Compound & Symmetry & System & Functional & Result \\
\hline
hexagonal Hf2As(10-10) & P-62m & 6.2 Å thick film & DFT (r2SCAN) & mean distance to the nearest neighbour 2.725 Å; distance between the film's outermost nuclei 4.585 Å; shortest distance between two atoms 2.675 Å \\
CaMgPd & - & (100) slab, roughly 14 angstroms thick & hybrid DFT (HSE06) & density of states within about 0.2 eV of the Fermi level 0.347 states/eV per atom \\